DFT results

* Cs8AuTl3In5Ga3 (R3c): r²SCAN+rVV10 heat of formation -0.27 eV/atom
* bixbyite Ti2O3: HSE06 heat of formation -3.08 eV/atom [experiment: Ti2O3 (β, R-3c): formation enthalpy -1520.9 kJ/mol (298 K)]
* tetragonal Ti4VN4 (titanium vanadium nitride) (I4/m): r2SCAN heat of formation -1.72 eV/atom
* orthorhombic intermetallic TaRhZn (Cmcm), spin polarization neglected: r2SCAN heat of formation -0.26 eV/atom
* rhombohedral Nb4Si (niobium silicide) (R32), spin polarization neglected: r2SCAN heat of formation -0.35 eV/atom
* orthorhombic MgFe3O4 (magnesium iron oxide) (Pmn21): r²SCAN+U heat of formation -1.79 eV/atom
* monoclinic VAg2As2 (vanadium silver arsenide) (C2/m): r²SCAN+rVV10 heat of formation -0.21 eV/atom
* rhombohedral MgAl2SiO6 (R-3m): r2SCAN heat of formation -2.89 eV/atom
* orthorhombic Sr3P2 (strontium phosphide) (Pnma): r2SCAN heat of formation -1.27 eV/atom [experiment: Sr3P2 (phase not stated): formation enthalpy -152 kcal/mol (298 K)]
* cubic Co21Sn2B6 (cobalt tin boride) (Fm-3m): r2SCAN heat of formation -0.08 eV/atom
* InVTe3 (Pc): r²SCAN+rVV10 heat of formation -0.47 eV/atom
* tetragonal ordered Cs2Te0.5S0.5 (P4/mmm): r2SCAN heat of formation -1.22 eV/atom
* Ba2Au2Ge15 (I-4): r2SCAN heat of formation -0.17 eV/atom
* triclinic Cu3NiO5 (copper nickel oxide) (P-1): HSE06 heat of formation -0.64 eV/atom
* hexagonal Mn3Fe3Ge2B (P-62m): r2SCAN heat of formation -0.20 eV/atom
* trigonal intermetallic Ti3Fe2Rh3Sn3 (P3m1): PBEsol heat of formation -0.56 eV/atom
* tetragonal Cu5Co4Se8 (copper cobalt selenide) (P-4m2): r2SCAN heat of formation -0.22 eV/atom
* Co2In2Si3 (P-3m1): r2SCAN heat of formation -0.26 eV/atom
* monoclinic MgPNS2 (P21/c): r²SCAN+rVV10 heat of formation -0.88 eV/atom
* Nb2Cu2B (P-1): r2SCAN heat of formation -0.30 eV/atom
* orthorhombic TiMoSi2 (titanium molybdenum silicide) (Pmc21): r2SCAN heat of formation -0.57 eV/atom
* orthorhombic Cu4MnFe3In8O20 (Pmm2): r²SCAN+U heat of formation -1.66 eV/atom
* tetragonal ScNi4Si2 (scandium nickel silicide) (P42/mnm): r2SCAN heat of formation -0.66 eV/atom
* monoclinic intermetallic Ba3ScPtBi4 (C2/m), spin polarization neglected: r2SCAN heat of formation -0.93 eV/atom
* TbZrVO6 (P2/c): r2SCAN heat of formation -3.42 eV/atom
* hexagonal La2NiMnO6 (lanthanum nickel manganese oxide) (P-62c): r²SCAN+U heat of formation -2.78 eV/atom
* In4GeSb2Te (I-42m): r²SCAN+rVV10 heat of formation -0.20 eV/atom
* triclinic Zr3B2P8O24F10 (P-1): r²SCAN+rVV10 heat of formation -2.86 eV/atom
* Li5AgHg3Sb4 (P-43m): r²SCAN+rVV10 heat of formation -0.33 eV/atom
* Zn5O4 (Cm): r2SCAN heat of formation -1.43 eV/atom
* cubic BaZnTi2N4 (barium zinc titanium nitride) (P213): r²SCAN+rVV10 heat of formation -1.32 eV/atom
* Ni7Zn (Fm-3m): PBEsol heat of formation -0.07 eV/atom